crystal & space group & functional & magnetic moment [μB/atom] \\
\hline
cubic CsTlGe$_{2}$Br$_{6}$ & Fm$\bar{3}$m, cubic & HSEsol & 0.00 \\